Bi2SSe2 (Cm)
functional: r²SCAN+D3(BJ)
lattice constant a: 7.106 Å
lattice constant b: 4.103 Å
lattice constant c: 9.903 Å
density: 7.202 g/cm³
mean distance to the nearest neighbour: 2.845 Å
mean distance from Bi to its 6 nearest neighbours: 2.931 Å

hexagonal SrPtZn (P63/mmc)
functional: DFT-r2SCAN
lattice constant a: 4.350 Å
lattice constant c: 8.654 Å
density: 8.149 g/cm³
mean distance to the nearest neighbour: 2.780 Å
shortest distance between two atoms: 2.512 Å

trigonal Ta3Nb2CrC6 (P3m1)
functional: DFT-r2SCAN
lattice constant a: 3.148 Å
lattice constant c: 15.17 Å

cubic ordered Mg0.25Hg0.75S (P-43m), P_S, site fraction 1/32
functional: DFT-r2SCAN
lattice constant a: 5.859 Å
mean distance from the doped site to its 4 nearest neighbours: 2.455 Å
change in volume per atom: 0.027 %

tetragonal Sr2Mn2OSe2F2 (I4/mmm)
functional: DFT-r2SCAN
lattice constant a: 4.129 Å
lattice constant c: 18.98 Å

monoclinic ordered Mg0.2Zn0.8Se0.8S0.2 (C2)
functional: DFT-HSE06
lattice constant a: 5.675 Å
lattice constant b: 28.57 Å
lattice constant c: 4.014 Å
density: 4.572 g/cm³
mean distance to the nearest neighbour: 2.448 Å
mean distance from S to its 4 nearest neighbours: 2.383 Å

tetragonal TiPt9Cu2 (P4/mmm)
functional: DFT-r2SCAN
lattice constant a: 3.889 Å
lattice constant c: 11.61 Å

ordered Ba0.8Ca0.2Te, (11-20)-cut slab, ≈10-Å-thick layer, film plane {110} in the underlying cubic frame
functional: DFT-PBEsol
lattice constant a: 8.340 Å
lattice constant b: 19.89 Å
mean distance to the nearest neighbour: 3.261 Å
height between the outermost atoms: 7.417 Å

Mg3PdCu (Cmcm)
functional: DFT-r2SCAN
lattice constant a: 4.476 Å
lattice constant b: 16.81 Å
lattice constant c: 4.474 Å

rhombohedral Ga7P4As2Sb (R3m), In_Ga (site 3 of 7), site fraction 1/21
functional: DFT-r2SCAN
lattice constant a: 3.979 Å
lattice constant c: 68.41 Å
mean distance from the doped site to its 4 nearest neighbours: 2.629 Å
change in volume per atom: 1.099 %

Cd2HgSe2Te (Imm2), As substituting for Te, 1 in 5
functional: DFT-r2SCAN
lattice constant a: 4.437 Å
lattice constant b: 4.361 Å
lattice constant c: 18.95 Å
mean distance from the doped site to its 4 nearest neighbours: 2.578 Å
change in volume per atom: -1.595 %

rhombohedral BiSbAs2 (R3m), Ge_Sb, site fraction 1/7
functional: r²SCAN+D3(BJ)
lattice constant a: 3.982 Å
lattice constant c: 24.02 Å
mean distance from the doped site to its 3 nearest neighbours: 2.576 Å
change in volume per atom: -2.097 %

orthorhombic TiNb5 (Cmmm)
functional: DFT-r2SCAN
lattice constant a: 4.643 Å
lattice constant b: 13.95 Å
lattice constant c: 3.305 Å
density: 7.947 g/cm³
mean distance to the nearest neighbour: 2.829 Å
shortest distance between two atoms: 2.808 Å

monoclinic Ba2ZnAl2 (C2/m), Hg_Zn, site fraction 1/7
functional: DFT-r2SCAN
lattice constant a: 8.356 Å
lattice constant b: 10.46 Å
lattice constant c: 4.365 Å
mean distance from the doped site to its 4 nearest neighbours: 2.660 Å
change in volume per atom: 0.558 %

triclinic ordered Pb2SnS1.5Se1.5 (P1), Ge_Pb (site 4 of 4), site fraction 1/8
functional: DFT-PBEsol
lattice constant a: 4.194 Å
lattice constant b: 7.239 Å
lattice constant c: 11.08 Å
mean distance from the doped site to its 6 nearest neighbours: 2.852 Å
change in volume per atom: -1.608 %

orthorhombic ordered Mg0.25Zn0.75S0.5Se0.5 (Pmm2)
functional: DFT-HSE06
lattice constant a: 3.968 Å
lattice constant b: 3.980 Å
lattice constant c: 11.26 Å
density: 4.132 g/cm³
mean distance to the nearest neighbour: 2.415 Å
mean distance from Mg to its 4 nearest neighbours: 2.495 Å

alpha2-Ti3Al, Sr_Ti, site fraction 1/18
functional: DFT-PBEsol
lattice constant a: 5.756 Å
lattice constant c: 4.676 Å
mean distance from the doped site to its 12 nearest neighbours: 2.981 Å
change in volume per atom: 4.035 %

YScIn2N4 (P4mm), Hg substituting for In (site 1 of 2), 1 in 8
functional: DFT-r2SCAN
lattice constant a: 3.343 Å
lattice constant c: 9.289 Å
mean distance from the doped site to its 6 nearest neighbours: 2.457 Å
change in volume per atom: 0.720 %

NbTe5 (Cmcm)
functional: r²SCAN+D3(BJ)
lattice constant a: 3.809 Å
lattice constant b: 14.40 Å
lattice constant c: 13.88 Å

Heusler MgNi2In
functional: DFT-r2SCAN
lattice constant a: 6.118 Å
density: 7.441 g/cm³
mean distance to the nearest neighbour: 2.649 Å
shortest distance between two atoms: 2.649 Å
lab value: a = 6.167 Å (Cu2MnAl type)

Ag2GeSiS4 (Pmn21)
functional: DFT-r2SCAN
lattice constant a: 8.778 Å
lattice constant b: 6.500 Å
lattice constant c: 6.088 Å
density: 4.251 g/cm³
mean distance to the nearest neighbour: 2.264 Å
shortest distance between two atoms: 2.109 Å

Mg4Zn4S5Se3 (P3m1), In substituting for Zn (site 4 of 4), 1 in 12
functional: DFT-r2SCAN
lattice constant a: 4.009 Å
lattice constant c: 26.15 Å
mean distance from the doped site to its 4 nearest neighbours: 2.641 Å
change in volume per atom: 1.937 %

monoclinic ZrSSe (Pm)
functional: r²SCAN+D3(BJ)
lattice constant a: 6.460 Å
lattice constant b: 3.732 Å
lattice constant c: 12.04 Å

tetragonal Ba2Pt3AuGa4 (P-4m2)
functional: DFT-r2SCAN
lattice constant a: 4.567 Å
lattice constant c: 10.29 Å

tetragonal MnS (I-4m2), In_Mn, site fraction 1/16
functional: DFT-r2SCAN
lattice constant a: 3.953 Å
lattice constant c: 5.552 Å
mean distance from the doped site to its 4 nearest neighbours: 2.618 Å
change in volume per atom: 1.888 %

tetragonal PdAg2 (I4/mmm)
functional: DFT-r2SCAN
lattice constant a: 2.875 Å
lattice constant c: 11.90 Å
density: 10.88 g/cm³
mean distance to the nearest neighbour: 2.814 Å
shortest distance between two atoms: 2.814 Å

monoclinic SrPbCdO2Cl2 (Cm)
functional: DFT-r2SCAN
lattice constant a: 12.24 Å
lattice constant b: 3.887 Å
lattice constant c: 7.506 Å

tetragonal Ti2Ir6B (P4/mmm), Ru_Ir (13-fold site), site fraction 1/24
functional: DFT-r2SCAN
lattice constant a: 3.992 Å
lattice constant c: 7.792 Å
mean distance from the doped site to its nearest neighbour: 2.014 Å
change in volume per atom: -0.141 %

monoclinic AuGa5Te8 (C2)
functional: DFT-r2SCAN
lattice constant a: 8.549 Å
lattice constant b: 11.95 Å
lattice constant c: 8.563 Å

orthorhombic Sr2Rh5Ge4 (Fmmm), Sb_Ge, site fraction 1/12
functional: DFT-r2SCAN
lattice constant a: 5.803 Å
lattice constant b: 10.12 Å
lattice constant c: 14.34 Å
mean distance from the doped site to its 5 nearest neighbours: 2.613 Å
change in volume per atom: 1.268 %

tetragonal Ta2Si (I4/mcm), Pt_Ta, site fraction 1/16
functional: DFT-r2SCAN
lattice constant a: 6.156 Å
lattice constant c: 5.032 Å
mean distance from the doped site to its 15 nearest neighbours: 3.012 Å
change in volume per atom: -0.720 %

As2OS2 (C2/m)
functional: HSE06+D3
lattice constant a: 10.59 Å
lattice constant b: 3.841 Å
lattice constant c: 9.655 Å
density: 3.983 g/cm³
mean distance to the nearest neighbour: 2.073 Å
β of the conventional cell: 102.3 °